DFT results

We ran HSE06 + SOC on electron transport in Mg<sub>3</sub>HgS<sub>4</sub> (space group P-43m, No. 215) and found that its highest power factor normalised by the relaxation time at room temperature is 2.0 ×10¹⁰ W/(m K² s), its highest power factor normalised by the relaxation time at 600 K is 5.4 ×10¹⁰ W/(m K² s) and its highest power factor normalised by the relaxation time at 900 K is 9.7 ×10¹⁰ W/(m K² s).
When CaSnO3 (perovskite type, Pnma) is measured, the density is 5.572 g/cm³ (X-ray cell volume). We ran r²SCAN on post-perovskite calcium metastannate and found that its E<sub>hull</sub> is 33 meV per atom, its cohesive energy of the solid is 5.24 eV/atom, its calculated density is 5.64 g/cc and its spin-orbit-corrected formation energy per atom is -2.463 eV/atom.